With DFT-PBEsol, we obtain for Na on Al's site in wurtzite AlN [P63mc] (charge -2) a smallest eigenvalue of the on-site force-constant matrix of Na of 7.6 eV/Å², an on-site force constant of Na along the intermediate principal axis of 9.4 eV/Å² and a maximum principal value of the onsite force-constant tensor Φii of the sodium atom of 9.4 eV/Å².
Calculations on the reaction CH3CH2CHC* → CH3CHCHC* + H* on Al-terminated γ-TiAl(110) with RPBE//rev-vdW-DF2 yield an activation energy from the adsorbed reactant of 1.10 eV.
With transition-state theory on optB88-vdW//r2SCAN+rVV10, we obtain for Mo(CO)6 adsorbed on a full inhibitor layer of 1,2,4-triazole (bound by triazole → C2H3N3*; 2.6 per nm²) on clean (110) surface of molybdenum (A = 1.54 nm², P = 10 Pa) (remark: not checked against measurements; with estimated vibrations) a log10 of the equilibrium site occupancy (fraction of sites) by the intact molecule at 250 °C, neglecting reactions of -6.8.
With r2SCAN+rVV10, we obtain for a surface W atom (bonded to 10 W, and to N and C of the adsorbate; 0.1 Å above the adsorbate-free surface's top heavy atom; one of 2 alike) beside intact adsorbed 1,3-dimethylimidazol-2-ylidene on pristine tungsten (110) substrate (coverage 0.88 × 10¹⁴ cm⁻²) a shortest W-W bond distance of 2.73 Å, a W-W bond length (max) of 3.22 Å, a distance from surface W to the bonded N atom of the adsorbate of 2.10 Å and a distance from surface W to the bonded C atom of the adsorbate of 2.44 Å.
Calculations on an isolated pair of neutral Y and Rh atoms (lowest electronic state found, relative to the separate atoms) with scalar-relativistic Hartree-Fock (remark: not checked against measurements) yield an energy relative to the separated atoms at R = 0.7 Å of 867.0 eV, an energy relative to the separated atoms at R = 0.8 Å of 524.4 eV, an energy relative to the separated atoms at R = 0.9 Å of 312.7 eV, an energy relative to the separated atoms at R = 1 Å of 187.5 eV, an energy relative to the separated atoms at R = 1.1 Å of 113.9 eV and an energy relative to the separated atoms at R = 1.2 Å of 69.54 eV.
Calculations on an In atom (bonded to 6 O at 2.07 to 2.53 Å) in amorphous In-Ga-Zn oxide (In:Ga:Zn = 2:3:1) (defect-free, quenched sample 1) with DFT (r2SCAN) (remark: such values missed their lab check, which had only other elements; a learned potential made the glass) yield an indium-115 quadrupolar coupling C_Q of -184 MHz and an asymmetry parameter of the nuclear quadrupole interaction of 0.55.
With PBEsol on r2SCAN+rVV10 geometries, we obtain for La-doped anatase TiO₂ with 2 La substituting for Ti and 1 oxygen vacancy per 12 formula units (most stable configuration found, fully relaxed cell, P1 symmetry, ideal anatase axes with a ≤ b) (remark: not checked against measurements; the anatase cell is partly reconstructed) a ⟨Z*aa⟩ of La of 4.79 e, an average La Born charge Z* parallel to b of 4.48 e, an average Born effective charge of La along the c axis of 4.56 e, a ⟨Z*aa⟩ of Ti of 5.31 e, an average Ti Born charge Z* parallel to b of 5.54 e and an average Born effective charge of Ti along the c axis of 4.97 e.
Calculations on α-MgPd3 [I4/mmm] (r2SCAN structure) with PBEsol + Boltzmann transport with a constant mean free path (remark: not checked against measurements) yield an orbital MR (B ⊥ I, Bλ = 100 T nm, three-axis average) of 2.7 %, an orbital MR (B ⊥ I, Bλ = 1000 T nm, three-axis average) of 59 %, a longitudinal orbital MR (three-axis average, field × mean free path = 100 T nm) of 1.2 % and a longitudinal orbital MR (three-axis average, field × mean free path = 1000 T nm) of 19 %.
With r2SCAN+SOC + Boltzmann transport with a constant relaxation time, we obtain for β′-AgZn (crystal structure from r2SCAN) (remark: the same calculation in r2SCAN missed its lab check on Hall coefficients for a constant mean free path; the mean Hall coefficient's sign depends on the scattering that is assumed) a 295 K ordinary Hall coeff. (low field, − for electrons, + for holes) of 0.034 ×10⁻¹⁰ m³/C.
With rev-vdW-DF2, we obtain for CH₃ on Ru(101̄5) (remark: this method missed its lab check on binding energies) a Gibbs adsorption energy within the harmonic approximation at 200 °C and 10 Pa of -1.43 eV, a Gibbs adsorption energy within the harmonic approximation at 300 °C and 10 Pa of -1.20 eV and a Gibbs adsorption energy within the harmonic approximation at 400 °C and 10 Pa of -0.96 eV.
With optB88-vdW on rev-vdW-DF2 geometries, we obtain for an ordered monolayer of the alcohol C10H5F17O (R-OH → RO* + H*, R = 1H,1H,2H,2H-perfluorodecyl, H* on a surface anion) on bare Cu₂O(111) surface (Γ = 2.15 molecules nm⁻², 2/cell) (remark: not checked against measurements; a non-stoichiometric surface may be more stable; protons moved, so the layer isn't quite the equation's product; includes a rearrangement of the surface) a monolayer formation energy per molecule from the uncoated substrate and the vapor (negative values favorable) of -2.22 eV.
Calculations on a Ga atom (with a share of the trapped electrons; neighbours O at 1.84, 1.87 and 1.89 Å; nearest metal In at 2.82 Å; 1.68 Å from the defect) at an O vacancy (charge 0; the missing O was bonded to 1 In and 2 Ga; nearest metals Ga at 1.7 Å, In at 1.9 Å, Ga at 2.4 Å, In at 3.3 Å and Ga at 3.4 Å) in amorphous InGaZnO₄ cooled from the melt at 3 K/ps with DFT (r2SCAN) (remark: a learned potential made the glass) yield a defect-induced increase in the s-electron population of the atom's sphere of 0.07.
Calculations on a cadmium-for-silicon substitution (Cd_Si) in beta-silicon nitride (using elemental reference phases for the atomic chemical potentials) with r2SCAN with HSE06 band edges (remark: not converged with the cell's size; not checked against measurements) yield a defect formation energy at mid-gap of 5.64 eV and a most stable charge state with the Fermi level at midgap of -2 e.
Calculations on Al at the coincidence-site-lattice interface Ru(0001)/β-Si₃N₄(0001) (interfacial solute density of one atom per 1.58 nm², 25:3 surface cells in coincidence at 30°, Si₃N₄ side strained by 2.6% and 2.6%) with DFT (r2SCAN) (remark: this method missed its lab check; an idealized interface, with no sites tried inside the Si3N4; may not be fully relaxed) yield a Rice-Wang ΔW_sep per solute, solute retained on the cleaved Ru surface (< 0 embrittling) of -0.18 eV and a solute-induced change in work of separation, with the solute on the Ru side after fracture of -0.02 J m⁻².
With BEEF-vdW on rescaled rev-vdW-DF2 geometries, we obtain for inward diffusion of S at the Si-terminated tetragonal MoSi2(112) surface (1.2 S atoms/nm², from its most stable site on the surface to that up to 2.15 Å deep) (remark: not checked against measurements; the saddle leads to a state with a displaced host atom) an Ea (overall, without ZPE) of 5.44 eV.
Calculations on AlCu₃ [#59] (r²SCAN geometry, a < c < b setting) with DFT (r2SCAN) yield a Sharvin conductance per unit area through the (111) plane of 0.983 ×10¹⁵ S/m².